r2SCAN + dilute-defect thermodynamics gives Pd2Si (P-62m) (0.2 at.% excess Si) (remark: this method missed its lab check on diffusion in compounds; a lower path may exist; may not be converged with the cell's size; the crystal distorts easily, so it may depend on the cell) an E<sub>a</sub> = E<sub>f</sub> + E<sub>m</sub> for diffusion in the ab plane mediated by Pd antisite-vacancy pairs at 300 °C, effective value of 6.10 eV.